Task: estimate the r2SCAN meta-GGA result for VRuRhZn (space group F$\bar{4}$3m).
Answer: net spin moment 0.00 μB per atom

Q: What does r2SCAN meta-GGA give for La2Mg3Al (space group R-3m)?
A: The volume per atom is 26.4 Å3/atom.

Task: estimate the r2SCAN meta-GGA result for YMgAu (space group P$\bar{6}$2m).
Answer: bulk modulus K 76 GPa

Task: estimate the DFT-LDA result for FeRuAl2 (space group Fm-3m).
Answer: largest atomic magnetic moment 0.94 μB, μ$_{0M}$ 0.26 T, Fermi-level spin polarization magnitude 62 % and magnetic energy difference ΔE = E$_{other}$ − E$_{FM}$ (lowest-energy other order) 10 meV per magnetic atom

Q: What does r2SCAN+rVV10 give for Sc$_{2}$CF$_{2}$ (space group P6$_{3}$mc)?
A: The bulk modulus K is 74 GPa.

Task: estimate the r2SCAN meta-GGA result for EuCoGa$_{2}$ (space group Cmcm).
Answer: theoretical density 7.81 g/cm3, cohesive energy E$_{c}$ 3.51 eV per atom and DOS at the Fermi level 0.834 per eV per atom

Task: estimate the rev-vdW-DF2 result for GeAs$_{4}$Te$_{7}$ (space group P$\bar{1}$).
Answer: volume per atom 29.1 Å3/atom

Task: estimate the DFT (PBE) result for BaMg2Sb2 (space group I4/mmm) (compare: structure).
Answer: band-gap energy calculated with the Perdew–Burke–Ernzerhof functional 0.40 eV